Computed values

Ti3HfC2N2(11-20) surface (#160), film 4.6 angstroms in thickness / PBEsol / E_surf 3.54 J/m^2
AlLa3Mg (#63) / PBEsol / bulk modulus B0 38 GPa
GaInSeTe (#186), Pb-for-In substitution, 1 in every 8 substituted / r2SCAN+D3(BJ) / unit-cell edge length a 4.064 Å / c 17.07 Å / ⟨d⟩ from the doped site to its 4 NNs 2.813 Å / volume change per atom 0.915 %
NbLi3O4(100) surface (#139), film 4.1 angstroms in thickness / HSE06 / E_vac − E_VBM 6.93 eV
Pt5W(100) surface (#65), film 3.9 angstroms in thickness / r2SCAN+SOC / electronic density of states near the Fermi level (within about 0.2 eV) 0.791 states/eV per atom
VAlO4(110) surface (#63), film 9.1 angstroms in thickness / WC / calculated energy gap 1.24 eV
Au2Sr4N (#139), neutral N vacancy defect, 35-atom cell, μi = μi(pure element) / rev-vdW-DF2 (remark: doubtful: it includes the strain energy of another functional's geometry) / formation energy E_f 1.42 eV
Sc7Y (#225), neutral Sc vacancy defect (next to 10 Sc and 2 Y), supercell of 32 atoms, under yttrium-rich conditions / OFR2 (remark: doubtful: it includes the strain energy of another functional's geometry) / formation energy E_f 2.04 eV
Cr2W3(110) surface (#123), film 6.4 angstroms in thickness / r2SCAN / WF 4.89 eV
Al2Ru3B2 (#65), Si-for-Al substitution, 1 in every 10 substituted / r2SCAN / electronic density of states near the Fermi level (within about 0.4 eV) 0.385 states/eV per atom
CoMn3 (#221), Cu-for-Co substitution, 1 in every 8 substituted / r2SCAN (remark: doubtful: it includes the strain energy of another functional's geometry) / substitution energy E_sub -8.32 eV
Na2FrAsS4(100) surface (#121), film 10.8 angstroms in thickness / HISS / E_vac − E_CBM 2.81 eV